MACE-MPA-0 (machine-learned potential) gives Mn2CoRh5Al8 (I4/mmm) a ΔH_f of -0.8 eV per atom. DFT-LDA gives CaZn3Ge2 (C2/m) (remark: doubtful: it includes the strain energy of another functional's geometry) a ΔH_f of -0.3 eV per atom. HSE06 hybrid DFT predicts that CsRbAu2O2 (Immm) has a ΔH_f of -0.8 eV per atom. MS-PBEl predicts that In3Al2PSb4 (Cm) (remark: doubtful: it includes the strain energy of another functional's geometry) has a ΔH_f of -0.2 eV per atom. r2SCAN meta-GGA predicts that In8Bi4Se3S (C222) has a ΔH_f of -0.3 eV per atom. HSE06 hybrid DFT gives Y2AlGaO6 (P21/c) a ΔH_f of -3.2 eV per atom. DFT (PBEsol) gives Mg2AgPd3Al4 (P1) a ΔH_f of -0.5 eV per atom. PET-OMAD-S (machine-learned potential) gives K2Cu2SiC3 (I4mm) a ΔH_f of 0.6 eV per atom.